Calculated properties

rVV10 predicts that a neutral W vacancy (site 1 of 2) in trigonal TaW2SnS8 [P3m1, trigonal] (supercell size: 36 atoms, reference: pure elements) has an E_form of 4.3 eV.
HSE06 predicts that a neutral As vacancy (site 2 of 2) in Ga6AlP5As2 [Cm] (42-atom cell, from the pure elements) has an E_form of 3.8 eV.
HSE06 predicts that a neutral Ca vacancy in hexagonal Ca2Zn2SiGe [P-6m2, hexagonal] (supercell size: 24 atoms, reference: pure elements) (remark: doubtful: it includes the strain energy of another functional's geometry) has an E_form of 3.6 eV.
HSE06 gives a neutral Ti vacancy in tetragonal TiRh2Al [I4/mmm, tetragonal] (supercell size: 32 atoms, reference: pure elements) (remark: doubtful: it includes the strain energy of another functional's geometry) an E_form of 3.3 eV.
LDA predicts that a neutral S vacancy (site 1 of 3) in TaSnS3Se [P3m1] (24-atom cell, from the pure elements) (remark: doubtful: it includes the strain energy of another functional's geometry) has an E_form of 3.0 eV.
GAM gives a neutral B vacancy (6-fold site) in hexagonal IrB3 [P-6m2, hexagonal] (72-atom simulation cell, Ir-rich chemical potentials) (remark: doubtful) an E_form of 1.3 eV.
PET-MAD-S 1.6 (machine-learned potential) predicts that a neutral Sn-on-Ge antisite defect (site 2 of 3) in monoclinic SnGe3Si10 [Cm, monoclinic] (supercell size: 28 atoms, reference: pure elements) has an E_form of 0.4 eV.
PBEsol predicts that a neutral In vacancy in cubic NbV4In [F-43m, cubic] (supercell size: 24 atoms, reference: pure elements) has an E_form of 4.5 eV.